{"compound": "CpH adsorbed on N-terminated ε-TaN(10-11)", "method": "rev-vdW-DF2", "shortest C–Ta bond length between adsorbate and surface [Å]": 2.17, "shortest H–Ta bond length between adsorbate and surface [Å]": 2.22, "longest intra-adsorbate C-C bond length [Å]": 1.53}